r2SCAN on r2SCAN+rVV10 geometries run on pristine molybdenum (110) substrate, intact adsorbed Pt(MeCp)Me3, surface coverage 0.89 nm⁻² (remark: partly dissociated, with a bond stretched by over 18%) finished: adsorbate-modified work function = 3.87 eV
r2SCAN on r2SCAN+rVV10 geometries run on bare Ru(0001), intact adsorbed AlCl3, coverage 0.99 per nm² (remark: at best metastable, as a reacted form is lower) finished: adsorbate-modified work function = 5.59 eV
r2SCAN on r2SCAN+rVV10 geometries run on clean RuAl(110) surface, reacted Pt(MeCp)Me3 (split into C8H12Pt (on Al and Ru), CH3 (on Al and Ru) and H (on Ru)), surface coverage 1.00 nm⁻² (remark: other products may be lower) finished: adsorbate-modified work function = 3.93 eV
r2SCAN on r2SCAN+rVV10 geometries run on (2×2) phase of fcc-site O on Ir(111) at 1/4 ML coverage, intact adsorbed CF2, surface coverage 0.98 nm⁻² (remark: at best metastable, as a reacted form is lower) finished: adsorbate-modified work function = 5.56 eV